Calculated properties

Q: What does r2SCAN ΔSCF on r2SCAN+rVV10 geometries give for an O atom (bonded to H and C; donating an H bond to F) of intact adsorbed acetic acid on F/a-HfO$_2$ at 6.7 F atoms nm⁻² (coverage 0.84 per nm²) (remark: its lab check passed, but had no case like this; one small patch, and a learned potential made the glass; the surface is metastable, as it has a lower form; at best metastable, as a reacted form is lower; a bond of the surface opens)?
A: The O 1s BE (vs. E$_{vac}$ of the adsorbate-free surface, one-point calibration to experiment) is 540.12 eV, the O 1s binding energy shift relative to the substrate peak is 4.49 eV, the O 1s XPS shift due to initial-state effects, measured from the substrate's own peak is 2.60 eV and the final-state component of the O 1s CLS (referenced to the substrate line) is 1.89 eV.

Q: What does PBEsol ΔSCF on r2SCAN+rVV10 geometries give for an O atom (in a molecule with no bond to the surface; bonded to H and C; accepting an H bond from O, donating an H bond to O) of intact adsorbed BuOH on (101)-oriented α-cristobalite SiO$_2$ with surface concentrations of 2.4 × 10¹⁴ OSi(CH3)3/cm² and 2.4 × 10¹⁴ OH/cm² (coverage 0.61 per nm²) (remark: its lab check passed, but had no case like this; one of several forms of this termination)?
A: The O 1s BE (vs. E$_{vac}$ of the adsorbate-free surface, one-point calibration to experiment) is 537.49 eV and the O 1s binding energy shift relative to the substrate peak is 0.26 eV.

Task: estimate the PBEsol ΔSCF on r2SCAN+rVV10 geometries result for a surface O atom (bonded to H and 3 Al; donating an H bond to Br; 0.1 Å above the adsorbate-free surface's top heavy atom) beside reacted HBr (split into Br (on Al) and H (on O)) on clean α-Al$_2$O$_3$(1$\bar{1}$02) slab (coverage 0.82 per nm²) (remark: its lab check passed, but had no case like this; other products may be lower).
Answer: O 1s BE (vs. E$_{vac}$ of the adsorbate-free surface, one-point calibration to experiment) 537.70 eV and O 1s binding energy shift relative to the substrate peak 1.58 eV